Simulation summary

Compound	Space group	Theory	Number of 5d electrons per iridium atom in filled states	Barycentre of the filled part of the Ir 5d band referenced to the Fermi energy [eV]	Number of 5d electrons per platinum atom in filled states	Barycentre of the filled part of the Pt 5d band referenced to the Fermi energy [eV]
LiIrPt2	Cmmm	r2SCAN	7.9	-3.18	9.0	-3.56